## CrSi2 (P6_222), C40-type, [10-10] tensile loading, transverse and shear stresses relaxed
DFT (r2SCAN) results
remark: not checked against measurements
engineering tensile strain at the peak stress: 15 %

## reaction SiH* → H* + Si* on Si-terminated Mo3Si(110) precovered with 14.8 Si per nm², supercell area of 1.35 nm²
RPBE//rev-vdW-DF2 results
remark: not checked against measurements; an adsorbed state may be short-lived; the surface itself rearranges; the layer has a lower arrangement that the search missed
reaction energy (each species adsorbed separately): -0.05 eV

## Sb-doped CdTe (F-43m, 9.0×10²⁰ cm⁻³, 6.25% of Te sites substituted), neutral dopants in a periodic supercell, lattice constants fixed at the undoped r2SCAN+rVV10 values, without SOC
DFT (r2SCAN) results
remark: not checked against measurements; the mass is rough, as the band is strongly mixed
band velocity relative to the undoped band's (corrected for the array's band folding, at the Fermi surface): 1.03

## cubic Sc2O3, H–Mg defect pair (H(i)–Mg(Sc)), charge 0, C1 symmetry, atom: the defect's Mg, with 1 H and 6 O as neighbours
DFT (r2SCAN) results
single-atom (Einstein) wavenumber (stiffest axis, with all other atoms held): 358 cm-1
single-atom (Einstein) wavenumber (middle axis, with all other atoms held): 335 cm-1
single-atom (Einstein) wavenumber (softest axis, with all other atoms held): 310 cm-1

## diamond cubic Si, O–F defect pair (O(i)–F(i)), N↑ − N↓ equivalent to 0 μB at q = +1 and 1 μB at q = 0
r2SCAN + one-dimensional multiphonon theory with HSE06 coupling results
remark: one charge is never the lowest (negative U); from an extrapolated curve; near or past the s-wave limit, so it only shows fast capture; such values missed their lab check badly, and real capture can be far faster
direct multiphonon capture cross-section at 300 K (electron capture at charge +1): 4.5e-14 cm²

## a 5-atom Nb cluster on hydroxylated α-Al2O3(0001), with 15.3 bridging OH per nm², lowest form found, unreacted with the surface
r2SCAN+rVV10 results
remark: this method missed its lab check; rests on an intact structure that is metastable against reacting with the surface
binding energy per atom against isolated adatoms (positive if bound): 2.56 eV
energy per atom relative to the bulk metal: 2.74 eV
binding energy per atom against free atoms (positive if bound): 4.02 eV
energy to split into adsorbed clusters of 3 and 2 atoms: 4.85 eV

## rutile MgF2 (P4_2/mnm), Ni interstitial defect (Ni(i))
r2SCAN with HSE06 band edges results
remark: a lower state may be missing; less sure for a partly filled d or f shell; an unsure finite-size correction; the host's gap may be too narrow
transition level above valence band (+2/+1): 5.03 eV
transition level below conduction band (+2/+1): 4.44 eV

## bare AlN(10-10), surface Al atom (bonded to 3 N, and to C of the adsorbate; 0.2 Å above the adsorbate-free surface's top heavy atom) beside reacted SiMe3(NHSiMe3) (split into C5H16NSi2 (on Al and N) and CH3 (on Al)), coverage 0.59 per nm²
PBEsol ΔSCF on r2SCAN+rVV10 geometries results
remark: its lab check passed, but had no case like this; other products may be lower
core-level Al 2p3/2 binding-energy shift (relative to the substrate's own line): 0.33 eV

## β-phase Ga2O3 (C2/m) doped on O sites to Se/(Se + O) = 1.11 at.% (6.3×10²⁰ Se atoms/cm³), dopants neutral and periodically arranged, site beside 3 Ga, 1 of which tetrahedral, cell fixed at undoped r2SCAN, no SOC
TASK on r2SCAN geometries results
remark: the same calculation in HSE06 missed its lab check; other states lie between the host-like edges
calculated change in the band gap on doping (between the host-like band edges): 0.103 eV

## HfO2 in the centrosymmetric orthorhombic Pbcn structure with aluminum substituting for 6.25% of the cations and hydrogen for 3.12% of the anions, cell and ions relaxed to zero stress, single Hf30Al2O62H2 SQS cell
DFT (PBEsol) results
remark: not checked against measurements
shortest edge of the pseudocubic cell: 4.897 Å
middle edge of the pseudocubic cell: 5.165 Å
longest edge of the pseudocubic cell: 5.681 Å

## amorphous indium gallium oxide with an atomic In:Ga ratio of 1:5, Ga atom (bonded to 4 O; 3.56 Å from the defect) at interstitial H (charge +1; as a hydroxyl; nearest metals Ga at 2.4 Å, Ga at 2.5 Å, Ga at 2.6 Å, Ga at 2.8 Å and Ga at 3.1 Å)
LAK on r2SCAN geometries results
remark: such values missed their lab check; a learned potential made the glass; includes a lasting rearrangement of the glass
quadrupole coupling C_Q of ⁷¹Ga: 14.9 MHz

## thermal ALD of HfN on Hf/N-terminated HfN(100) from Hf(N(CH3)2)3Cp, then (CH3)3CNH2, doses: 10 Pa for 2 s then 100 Pa for 10 s, with 5 s purges
a mean-field microkinetic model on r2SCAN+rVV10//rev-vdW-DF2 (worse than guessing on published processes) results
remark: this model missed its lab check; the model lacks some of a nitride's states, so a lack of growth may be false; growth from the precursor alone may be false; the model has no sink for the precursor's carbon, so any that stays limits growth; no growth of HfN, with solid HfC favoured; that may be false, as this functional puts deposition too far uphill
net Hf growth per cycle (200 °C): 0.00 atoms/nm²
net N growth per cycle (200 °C): 0.00 atoms/nm²

## bilayer of MoSiGeN4 (N-Si-N-Mo-N-Ge-N from the bottom) on WSi2N4 in AbBcBbA AcCbCcA stacking, registry given bottom first, anions in caps, strained to a shared lattice constant a
HSE06-D3(BJ) on r2SCAN+rVV10 geometries results
remark: not checked against measurements; sensitive to the layer spacing, which this method didn't relax
energy relative to AbBcBbA BaAcAaB stacking: 122.81 meV per unit cell

## OH(ad) on a Mo(110) slab preloaded with 2.3 C5H4Et groups per nm², supercell area of 1.75 nm²
optB88-vdW//rev-vdW-DF2 results
remark: the same calculation in rev-vdW-DF2 missed its lab check on clean surfaces
formation energy (against H2O(g) and H2(g)): -1.24 eV

## tellurobismuthite (Bi2Te3), Te-site Br (Br(Te)), lattice site of multiplicity 3 and Wyckoff letter a, bonded to 6 Bi, bond lengths averaging 3.27 Å
HSE06 + a hydrogenic model with r2SCAN's band mass results
remark: spin-orbit coupling matters here, and is left out; this method missed its lab check
transition level above valence band (+1/0): 0.86 eV
transition level below conduction band (+1/0): 0.00 eV

## aqueous OH⁻ cleavage transition state of the Al-N bond in the Al(NH2)2(NH3)-NHAl(NH2)2(NH3) cluster model of AlN, 3 further explicit waters, etchant at 1 mol/L, hydrolysis; at this point: Al-N breaks
ωB97M-V/SMD//B3LYP-D4 results
Al-N Wiberg bond order (bond to the leaving group): 0.07
intrinsic atomic orbital charge on the central Al: 1.38 e
intrinsic atomic orbital charge on the leaving N: -1.08 e

## (Mg, Nb) co-doped monoclinic ZrO2 (P21/c) with 3.12% Mg and 6.25% Nb on the cation sites, cell and ions relaxed to zero stress, single Zr29Nb2MgO64 SQS cell
r2SCAN+rVV10 results
remark: not checked against measurements
energy relative to the polar Pca21 phase: -32.7 meV per formula unit

## amorphous Ga2O3, Ga atom (bonded to 5 O; 3.48 Å from the defect) at an O vacancy (charge +2; the missing O was bonded to 3 Ga; nearest metals Ga at 1.9 Å, Ga at 2.1 Å, Ga at 2.4 Å, Ga at 3.5 Å and Ga at 3.5 Å)
DFT (r2SCAN) results
remark: such values missed their lab check; a learned potential made the glass
quadrupole coupling C_Q of ⁷¹Ga: 15.8 MHz
field-gradient asymmetry η: 0.33

## Al(N(CH3)2)2(iPr-amd) adsorbed on Al-terminated Ni2Al3(10-11), iPr-amd: N,N'-diisopropylacetamidinate
detailed balance with unit sticking on rev-vdW-DF2 results
remark: this method missed its lab check on binding energies
log10 of the desorption rate constant in s⁻¹ (200 °C): -3.2
log10 of the desorption rate constant in s⁻¹ (300 °C): 1.3
log10 of the desorption rate constant in s⁻¹ (400 °C): 4.4

## regular Si-O bond near the interface of SiO2 on relaxed Si0.25Ge0.75(001), 2.1 Å into the amorphous SiO2 from interface 1, total charge 0, reaction: among the atoms of Si-O + H2, a step that breaks Si-O and H-H and forms Si-H and O-H
RPBE results
remark: one path at one site in one model; not checked against measurements
energy of the initial state relative to the neutral site alone and H2 in the gas: 0.19 eV
energy of the final state relative to the neutral site alone and H2 in the gas: 2.01 eV

## gaseous Mo(PF3), name: (trifluorophosphine)molybdenum
G0W0@ωB97X-D3(BJ)//ωB97X-D3(BJ) results
remark: not checked against measurements; a ground state's spin is unsure
binding energy of occupied level 7 (counted from the highest, with levels of like energy grouped): 12.6 eV
binding energy of occupied level 8 (counted from the highest, with levels of like energy grouped): 14.8 eV
binding energy of occupied level 9 (counted from the highest, with levels of like energy grouped): 15.2 eV
binding energy of occupied level 10 (counted from the highest, with levels of like energy grouped): 15.4 eV
binding energy of occupied level 11 (counted from the highest, with levels of like energy grouped): 16.4 eV
binding energy of occupied level 12 (counted from the highest, with levels of like energy grouped): 17.6 eV

## vapor-phase conversion of InCl3 to In((CH3)3CNH)Cl2 by protonolysis with (CH3)3CNH2 (byproduct HCl)
CCSD(T)//ωB97X-D3(BJ) results
reaction enthalpy at 298 K: 71.8 kJ/mol

## MoSi2 (I4/mmm), decohesion at a (001) layer of scandium atoms substituting for molybdenum, C11b structure, 2.44 Sc per nm² or 1 per 4 primitive cells of the plane, charge-neutral cell, cleaved between atomic planes 1.33 Å apart, Si-terminated on both sides
RPBE on rescaled r2SCAN geometries results
remark: not checked against measurements
change in the relaxed work of separation per Sc atom (its segregation energy from the crystal to the new surface, negative if it embrittles): -1.90 eV
relative change in the relaxed work of separation (from the pure crystal's): -16.8 %
relaxed work of separation (both faces together): 3.61 J/m²

## monoclinic HfO2 (P21/c), Sr on Hf's site next to Ta on Hf's site, charge 0, spin 1/2, about C1 symmetry, nucleus: Hf with 7 O at 2.03 to 2.27 Å, 3.89 Å from the atom with the most spin
hybrid DFT (HSE06) results
remark: the isotropic part lacks core polarization
isotropic ¹⁷⁷Hf hyperfine coupling a: 6.39 MHz
axial ¹⁷⁷Hf hyperfine coupling b (A∥ = a + 2b): 3.04 MHz

## substrate-free ZrO2 film with a thickness of 6 cation layers, cut parallel to the (111) plane of the polar Pca21 crystal, polar axis c, with 1 × (OH⁻ added on the positive face and H⁺ added on the negative face), doped with 1 Al for Zr and 1 interstitial H per 46 Å² cell, dopants in the middle layers
r2SCAN+rVV10 results
remark: not checked against measurements; sensitive to the arrangement of H; its sign can depend on which middle layer the dopants took
change on doping in the vacuum-level step (polarization's positive face minus polarization's negative face): -0.16 eV

## SiF3-SiH3 + OH⁻ + N(CH3)4⁺ (aqueous Si–Si cleavage, Si cluster model), associative route in 1 M pre-associated etchant with 3 extra explicit solvent waters
ωB97M-V/SMD//B3LYP-D4 results
remark: this method missed its lab check; no saddle was found, so a constrained structure stands in for it
Gibbs energy of the first transition state relative to the separated reactants (Si-O forms and H transfer, 25 °C): 33.0 kJ/mol

## cubic BAs (F-43m), B-site Ti (Ti(B)), defect charge -1, 2S = 2, off-center Ti (vacancy-interstitial-like geometry), phonon-carrier scattering not included
r2SCAN + T-matrix and Boltzmann transport results
remark: this method missed its lab check on dopants that give free carriers; leaves out scattering by the defect's spin or reorientation
lattice thermal conductivity at 300 K (1e17 defects/cm³): 1380 W/(m K)
lattice thermal conductivity at 300 K (1e18 defects/cm³): 946 W/(m K)
lattice thermal conductivity at 300 K (1e19 defects/cm³): 298 W/(m K)
lattice thermal conductivity at 300 K (1e20 defects/cm³): 92.9 W/(m K)
lattice thermal conductivity at 300 K (1e21 defects/cm³): 40.0 W/(m K)

## clean Ru(0001) surface, C atom (bonded to H and 2 C, and to Ru of the surface; C-C 1.44 to 1.45 Å, C-surface Ru 2.42 Å) of intact adsorbed Mo(C6H6)2, areal coverage of 0.99 per square nanometer
r2SCAN ΔSCF on r2SCAN+rVV10 geometries results
remark: not checked against measurements; partly dissociated, with a bond stretched by over 18%; at best metastable, as a reacted form is lower
core-level C 1s binding-energy shift (relative to C bonded to H, 2 C and Mo in gaseous Mo(C6H6)2, after adding the adsorbate-free surface's work function): -0.38 eV
initial-state part of the C 1s shift (relative to C bonded to H, 2 C and Mo in gaseous Mo(C6H6)2, after adding the adsorbate-free surface's work function): 2.12 eV
final-state (screening) part of the C 1s shift (relative to C bonded to H, 2 C and Mo in gaseous Mo(C6H6)2, after adding the adsorbate-free surface's work function): -2.50 eV

## polar orthorhombic (Pca21) Hf0.25Zr0.75O2 with Ti on 3.12% of the cation sites, stress-free, one quasi-random Zr24Hf7TiO64 cell, single domain, axis 1 the long one and 3 along the polarization as counted from fluorite
DFT (PBEsol) results
remark: not checked against measurements
piezoelectric constant d33: -2.5 pm/V
piezoelectric constant d31: -3.7 pm/V
piezoelectric constant d32: -2.9 pm/V
piezoelectric constant d15: -4.3 pm/V
piezoelectric constant d24: 9.2 pm/V
piezoelectric constant d33,f of a clamped film (along c): -4.51 pm/V

## 4H-SiC (P63mc), P on Si's site next to Ti on Si's site, 4H polytype, charge 0, spin 1/2, on the quasi-cubic site of Si and the quasi-cubic site of Si, about C1 symmetry, nucleus: P with 4 C at 1.75 to 1.83 Å, part of the defect, 3.16 Å from the atom with the most spin
DD-PBE0 on HSE06 geometries results
net spin on the atom (in its Voronoi cell): 0.018 electrons

## Nb4N3 (I4/mmm), Pd migration by the vacancy mechanism, on Nb's site, paired with a vacancy of Nb
DFT (r2SCAN) results
remark: this method missed its lab check
activation energy of diffusion at a fixed vacancy concentration: 3.25 eV

## bilayer of GaSe-type GaInS2 (S-Ga-In-S from the bottom) on ZrS2 in AbC BccB stacking, registry given bottom first, anions in caps, strained to a shared lattice constant a
optB86b-vdW results
remark: not checked against measurements
energy relative to AbC AbbA stacking: 17.39 meV per unit cell
interlayer spacing between the facing atomic planes: 3.089 Å
electrostatic potential step (vacuum above minus below): -361.6 mV
interlayer shear mode of rigid layers: 13.9 cm-1
interlayer breathing mode of rigid layers: 33.5 cm-1